Simulation summary

crystal, space group, case, experiment, method, remark, result
MoCs2OF5, "I4mm, no. 107", -, -, r²SCAN, without LO-TO splitting, ω_max(Γ) 955 1/cm
LaKSe2, "P6_3/mmc, no. 194", -, -, r2SCAN+D3(BJ)-ATM, -, hole effective mass mh* harmonically averaged over directions 1.164 mₑ
AlCu4Mg, "F-43m, no. 216", with the lattice vectors of MgCu4In, -, HSE, -, softest optical mode frequency at q = 0 (negative if unstable) 62.72 1/cm
Mg3PBr3, "Pm, no. 6", -, -, GGA-PBEsol, -, static dielectric constant ε0 7
GePb4C, "Cm, no. 8", -, -, HSE, -, mean density of states in a window of roughly ±0.2 eV centred on EF 0.250 states/eV per atom
ScMnRhPt, F-43m, -, -, r2SCAN+SOC, -, mean density of states in a window of roughly ±0.2 eV centred on EF 0.338 states/eV per atom; largest atomic spin magnetic moment 4.110 μB; maximum absolute local orbital moment 0.045 μB
PtCoB2, "Amm2, no. 38", -, -, DFT-LDA, -, theoretical bandgap energy 0.0 eV
HgCa2O3, "R-3m, no. 166", -, -, PET-OMat-S+D3(BJ) (machine-learned potential), -, bulk modulus 87 GPa
zinc-blende CdTe, F-43m, -2% biaxial strain in the (111) plane, "unstrained CdTe (zincblende, F-43m): band gap = 1.49 eV (298 K, direct)", HSE, -, theoretical lowest direct band-gap energy E_dir 1.522 eV
AlRh6Mo, "P4/mmm, no. 123", -, -, r2SCAN+SOC, -, mean density of states in a window of roughly ±0.2 eV centred on EF 0.592 states/eV per atom
Al2NiS4, "C2/m, no. 12", -, -, HSE12, -, largest atomic spin magnetic moment 1.584 μB
Zr3NbN4, Pm-3m, -, -, HSE, -, cell volume per atom 12 A^3/atom
α-lithium oxide, -, "[001], [110] shear strain component = +4.5%", -, OFR2, -, strain-induced change in total energy 3.172 meV per atom; shear stress 3.253 GPa
HgCdBeSe3, "Cm, no. 8", -, -, GGA-PBEsol, -, enthalpy of formation -0.5 eV atom⁻¹
Rb2PoBr6, I4/m, -, -, r2SCAN0+SOC, -, theoretical bandgap energy 3.3 eV
AuAg2Pd3O6, "P2/m, no. 10", -, -, r²SCAN, -, mean density of states in a window of roughly ±0.4 eV centred on EF 0.332 states/eV per atom
LaHgSbO, P4/nmm, -, -, MACE-MPA-0 (machine-learned potential), -, cell volume per atom 23 A^3/atom
InCs2As, "Amm2, no. 38", -, -, r²SCAN, -, enthalpy of formation -0.5 eV atom⁻¹
Bi3ScSe2Te4, "Pm, no. 6", -, -, r2SCAN+D3(BJ), -, me* 0.25 mₑ
Zn2P, "Fm-3m, no. 225", -, -, DFT-LDA, -, softest optical mode frequency at q = 0 (negative if unstable) 125.4 1/cm
MgCa3O4, "Pmmm, no. 47", -, -, revPBE0, -, theoretical lowest direct band-gap energy E_dir 6.492 eV
Al6IrLa, "P4/mmm, no. 123", -, -, GGA-PBEsol, -, cell volume per atom 19 A^3/atom
AlVO2, "R-3m, no. 166", -, -, rMS-RPBEl, "doubtful: the cells may be in different spin or electronic states, so their differences needn't come from the stated change", cell volume per atom 11 A^3/atom
CaLaRh2, Fm-3m, -, -, r2SCAN+rVV10, -, enthalpy of formation -0.5 eV atom⁻¹
calcium carbonate, "Imm2, no. 44", -, -, rSCAN, -, theoretical lowest direct band-gap energy E_dir 5.558 eV
MgInAlO4, R3m, -, -, r2SCAN50, -, theoretical bandgap energy 7.7 eV
PdK2H6, "Fm-3m, no. 225", -, -, GGA-PBEsol, -, Poisson's ratio (Hill) 0.269; polycrystalline longitudinal sound velocity 3.468 km s⁻¹; S-wave velocity of the polycrystalline material 1.950 km s⁻¹; elastic-constant Debye temperature TD 264.0 K
MgSc3O, "Pm-3m, no. 221", with the lattice vectors of Sc3ZnO, -, HSE, -, theoretical bandgap energy 0.0 eV
ZrNb3C2P2, P3m1, -, -, PET-MAD-S 1.6 (machine-learned potential), -, enthalpy of formation -1.0 eV atom⁻¹
InCu2Ni, "P4/mmm, no. 123", with the lattice vectors of NiCu2Al, -, DFT-LDA, -, mean density of states in a window of roughly ±0.2 eV centred on EF 0.426 states/eV per atom; mean carrier speed at the Fermi energy 6.546 10⁵ m/s; largest atomic spin magnetic moment 0.000 μB
DyAu3Ga2, P6/mmm, -, -, GGA-PBEsol, -, largest atomic spin magnetic moment 4.511 μB
Au2Cs2TeSe5, "C2, no. 5", -, -, r²SCAN, -, enthalpy of formation -0.6 eV atom⁻¹